Simulation summary

When LaYTl₂S₄ [P2/m] (+2.4% biaxial strain in the (001) plane) is calculated with r²SCAN, the lowest q = 0 optical phonon frequency ν_opt (minus sign if imaginary) is 30.26 cm⁻¹, the average high-frequency dielectric constant is 6.293 and the zero-frequency electronic refractive index (directional average) is 2.509.
We ran r²SCAN on Sc₃Zr [Pm3̄m] and found that its lowest q = 0 optical phonon frequency ν_opt (minus sign if imaginary) is 136.5 cm⁻¹.
We ran vdW-DF3-opt1 on TlYTe₂ [R3m] and found that its lowest q = 0 optical phonon frequency ν_opt (minus sign if imaginary) is 47.81 cm⁻¹.
When Ni5Si [Cmmm] is calculated with HSE06 (remark: doubtful), the lowest q = 0 optical phonon frequency ν_opt (minus sign if imaginary) is -446.0 cm⁻¹.